First-principles data

Compound  Space group  Case  Method  Remark  Result
Bi$_{2}$Se$_{2}$Te  R3m, rhombohedral  freestanding sheet, 1 layer  r2SCAN+D3(BJ)  -  directional harmonic mean hole mass ⟨1/m$_{h}$*⟩⁻¹ 0.414 m0
Al$_{4}$CS$_{4}$  Cmc2$_{1}$, orthorhombic  -  r²SCAN  -  directional harmonic mean hole mass ⟨1/m$_{h}$*⟩⁻¹ 0.845 m0
PtS$_{2}$Cl$_{2}$  C2/m, monoclinic  -  TASK  doubtful  directional harmonic mean hole mass ⟨1/m$_{h}$*⟩⁻¹ 0.416 m0
pyrite-type PtN$_{2}$  -  -  LDA  -  directional harmonic mean hole mass ⟨1/m$_{h}$*⟩⁻¹ 0.278 m0
HgHI  P1, triclinic  -  GLLB-SC  doubtful  directional harmonic mean hole mass ⟨1/m$_{h}$*⟩⁻¹ 3.700 m0
SnGe$_{5}$Se$_{3}$Te$_{2}$S  Cm, monoclinic  -  GGA-PBEsol  doubtful: the gap is so narrow that the bands may be inverted  directional harmonic mean hole mass ⟨1/m$_{h}$*⟩⁻¹ 0.160 m0
Al$_{3}$InP$_{2}$Sb$_{2}$  P3m1, trigonal  -  r2SCAN+D3(BJ)+SOC  -  directional harmonic mean hole mass ⟨1/m$_{h}$*⟩⁻¹ 0.247 m0
KMgSbBr5Cl  P1  -  GGA-PBEsol  doubtful  directional harmonic mean hole mass ⟨1/m$_{h}$*⟩⁻¹ 4.034 m0
In3Al2As4Sb  Imm2  -  HLE16  doubtful  directional harmonic mean hole mass ⟨1/m$_{h}$*⟩⁻¹ 0.118 m0
As$_{2}$SSe$_{2}$  R$\bar{3}$m, rhombohedral  -  rev-vdW-DF2  -  directional harmonic mean hole mass ⟨1/m$_{h}$*⟩⁻¹ 0.199 m0; Voigt–Reuss–Hill shear modulus 27.55 GPa; isotropic Young's modulus in the Voigt–Reuss–Hill (VRH) scheme 67.66 GPa; elastic modulus C$_{11}$ 120.3 GPa; elastic modulus C$_{12}$ 26.83 GPa
SnAu$_{2}$BaS$_{4}$  I222, orthorhombic  -  mBJ  -  directional harmonic mean hole mass ⟨1/m$_{h}$*⟩⁻¹ 0.714 m0
AcNaPo$_{2}$  R$\bar{3}$m, rhombohedral  -  GGA-PBEsol  -  directional harmonic mean hole mass ⟨1/m$_{h}$*⟩⁻¹ 0.391 m0; Voigt–Reuss–Hill shear modulus 13.44 GPa; isotropic Young's modulus in the Voigt–Reuss–Hill (VRH) scheme 34.06 GPa; elastic modulus C$_{11}$ 49.91 GPa; elastic modulus C$_{12}$ 15.75 GPa
Mg2AlIn3Te8  C2  -  MGGAC  -  directional harmonic mean hole mass ⟨1/m$_{h}$*⟩⁻¹ 0.634 m0
GaCdAgTe$_{3}$  Cm, monoclinic  -  r2SCAN+D3(BJ)  doubtful  directional harmonic mean hole mass ⟨1/m$_{h}$*⟩⁻¹ 0.141 m0
CsRb3Mg4P4  I4mm  -  HSE  -  directional harmonic mean hole mass ⟨1/m$_{h}$*⟩⁻¹ 0.728 m0; mixing enthalpy with respect to P4/nmm CsMgP and P4/nmm RbMgP 3.230 meV atom⁻¹
SnLu$_{4}$Ge$_{3}$O$_{14}$  R$\bar{3}$m, rhombohedral  -  r²SCAN  -  directional harmonic mean hole mass ⟨1/m$_{h}$*⟩⁻¹ 1.543 m0; median of the energy distribution of optical transitions 10.14 eV; mixing enthalpy with respect to Fd$\bar{3}$m Lu$_{2}$Sn$_{2}$O$_{7}$ and Fd$\bar{3}$m Lu$_{2}$Ge$_{2}$O$_{7}$ 3.236 meV atom⁻¹